- SnHfS4 (P2/m): HSE12s (remark: doubtful: it includes the strain energy of another functional's geometry) energy of mixing from HfS2 and SnS2 in the P-3m1 structure 53.13 meV/atom